DFT results

Al₂Ru (I4/mmm) by r2SCAN-L → density of states within about 0.4 eV of the Fermi level 0.206 states/eV per atom
Sn₂CuBaGe (I4mm) by TM → density of states within about 0.4 eV of the Fermi level 0.264 states/eV per atom, energy of mixing from BaCuSn3 and BaCuGe3 in the I4mm structure 4.962 meV/atom
Al₂CuTi₂ (I4mm) by DFT-PBEsol → density of states within about 0.4 eV of the Fermi level 0.708 states/eV per atom, highest zone-centre vibration of the computed cell 343.5 cm⁻¹
MoTi5N6 (P4/mmm) by DFT-PBEsol → density of states within about 0.4 eV of the Fermi level 0.467 states/eV per atom, shear modulus (Hill average) 175.4 GPa, Young's modulus (Hill average) 443.0 GPa, elastic constant C11 540.6 GPa, elastic constant C12 259.9 GPa, elastic constant C13 132.4 GPa
CoPtCu10 (C2/m) by TM → density of states within about 0.4 eV of the Fermi level 0.409 states/eV per atom, spin polarisation near the Fermi level -22.77 %, largest spin moment on one atom 1.685 μB
ZrTaIrSi2 (F222) by DFT (LDA) → density of states within about 0.4 eV of the Fermi level 0.856 states/eV per atom
InTaSe4 (P2/c), +1% uniaxial strain along [100] by DFT-r2SCAN → density of states within about 0.4 eV of the Fermi level 0.125 states/eV per atom, energy relative to the unstrained cell 0.404 meV/atom, uniaxial stress, positive in tension 0.567 GPa
enargite Cu₃AsS₄, (100) in-plane biaxial strain of -0.5% by DFT-PBEsol → density of states within about 0.4 eV of the Fermi level 0.204 states/eV per atom, energy relative to the unstrained cell 0.419 meV/atom, mean in-plane stress, positive in tension -0.766 GPa